Computed values

- rutile TiO2, substitutional rhodium on the titanium site, charge -1, atom: Ti with 6 O at 1.89 to 2.01 Å, 2.9 Å from the defect: r2SCAN QTAIM atomic charge of Ti in the ground state 2.33 e, Bader charge difference Δq of Ti (defective minus pristine crystal) -0.01 e
- clean TiN(100) slab, surface Ti atom (bonded to 5 N, and to N of the adsorbate; level with the adsorbate-free surface's top heavy atom) beside the adsorbed product of the step SiH3(NSi2H6) → SiH3* + NSi2H6*, surface coverage 0.86 nm⁻²: r2SCAN on r2SCAN+rVV10 geometries (remark: the program warned about the relaxation's electronic state; the product may have lower forms) atoms-in-molecules (AIM) charge on Ti in the ground state 1.89 e, Bader charge of Ti with the core hole (hole charge included) 1.50 e